CHC* → CH* + C* on N-precovered Ir(111) (5.8 N/nm²), simulation cell of 1.03 nm² in the surface plane by harmonic transition-state theory on r²SCAN+rVV10//rev-vdW-DF2 (remark: the same calculation in rev-vdW-DF2 missed its lab check on clean surfaces' barriers) → log10(k_rev/s⁻¹) at 300 °C, per site at unit coverages 1.1
Ru(cyclo[CH2CHCHCHCHCH])(a) → Ru(a) + cyclo[CH2CHCHCHCHCH](a) on the Ru(10-15) facet precovered by O at 11.8 per nm², simulation cell of 1.35 nm² in the surface plane by harmonic transition-state theory on rev-vdW-DF2 (remark: this method missed its lab check on clean surfaces' barriers; the layer rearranges into a higher form than its reference, and a lower one may exist; an adsorbed state may be short-lived; the barrier may be too high, as the path starts above the reactants' lowest state; the search may have missed a lower arrangement of the layer; a lower path may have been missed; only an estimate, as no saddle converged) → log10(k_rev/s⁻¹) at 300 °C, per site at unit coverages 0.2
H loss from AlH(CH3)2* to give Al(CH3)2* and H* on the Al-terminated (110) facet of Al3Ti already carrying 15.0 F adatoms per nm², simulation cell of 1.4 nm² in the surface plane by harmonic transition-state theory on rev-vdW-DF2 (remark: this method missed its lab check on clean surfaces' barriers; the surface itself rearranges; the layer has a lower arrangement that the search missed; the saddle has no imaginary mode on a rigid slab; may include a further rebuilding of the surface) → log10(k_rev/s⁻¹) at 300 °C, per site at unit coverages -1.4
the reaction SiH3OCH(CH2N(CH3)2)(CH3)* → SiH2OCH(CH2N(CH3)2)(CH3)* + H* on Ni(111) by harmonic transition-state theory on RPBE//rev-vdW-DF2 (remark: the path may rise further; it probably has a faster way to split; only an estimate, as no saddle converged) → log10(k_rev/s⁻¹) at 300 °C, per site at unit coverages -0.4, log10 of the reactive uptake coefficient per gas-surface collision at T = 300 °C -11.6
reaction H2* → 2 H* on Si-terminated IrSi(011) (axes b < a < c) precovered with 15.3 Si per nm², simulation cell of 1.57 nm² in the surface plane by harmonic transition-state theory on optB88-vdW//rev-vdW-DF2 (remark: the same calculation in rev-vdW-DF2 missed its lab check on clean surfaces' barriers; the surface itself rearranges; the layer is metastable) → log10(k_rev/s⁻¹) at 300 °C, per site at unit coverages -6.7
the reaction Al(EtCp)(CH3)* → Al(EtCp)* + CH3* on Al/Ru-terminated RuAl(110) by harmonic transition-state theory on r²SCAN+rVV10//rev-vdW-DF2 (remark: the same calculation in rev-vdW-DF2 missed its lab check on barriers; the slab's lower magnetic state isn't used) → log10(k_rev/s⁻¹) at 300 °C, per site at unit coverages 7.6
HI* dissociation into H* and I* on CO-covered Rh(111) (CO coverage 9.9 nm⁻²), simulation cell of 1.01 nm² in the surface plane by harmonic transition-state theory on RPBE//rev-vdW-DF2 → log10(k_rev/s⁻¹) at 300 °C, per site at unit coverages -0.4
H loss from SiH3CH3* to give SiH2CH3* and H* on the Si-terminated (10-12) facet of NbSi2 already carrying 6.5 Br adatoms per nm², simulation cell of 1.53 nm² in the surface plane by harmonic transition-state theory on rev-vdW-DF2 (remark: this method missed its lab check on clean surfaces' barriers; the surface itself rearranges) → log10(k_rev/s⁻¹) at 300 °C, per site at unit coverages 6.7, log10 of the reactive uptake coefficient at 300 °C, excluding site blocking by the layer -6.8
MoO2Br2(ads) → MoO2Br(ads) + Br(ads) on MoSi2(112) (tetragonal, Si termination, O precoverage 12.1 nm⁻²), simulation cell of 1.24 nm² in the surface plane by harmonic transition-state theory on optB88-vdW//rev-vdW-DF2 (remark: the same calculation in rev-vdW-DF2 missed its lab check on clean surfaces' barriers; the surface itself rearranges; the layer rearranges into a higher form than its reference, and a lower one may exist; the layer has a lower arrangement that the search missed; may include a further rebuilding of the surface) → log10(k_rev/s⁻¹) at 300 °C, per site at unit coverages -10.7
cleavage of SiH2Cl2* into SiH2Cl* and Cl* on NiSi(111) with Ni/Si termination and 1.9 preadsorbed Cp per nm², simulation cell of 1.54 nm² in the surface plane by harmonic transition-state theory on r²SCAN+rVV10//rev-vdW-DF2 (remark: the same calculation in rev-vdW-DF2 missed its lab check on clean surfaces' barriers; getting through the layer probably has a higher barrier; only an estimate, as no saddle converged) → log10(k_rev/s⁻¹) at 300 °C, per site at unit coverages -2.0, log10 of the reactive uptake coefficient at 300 °C, excluding site blocking by the layer -0.2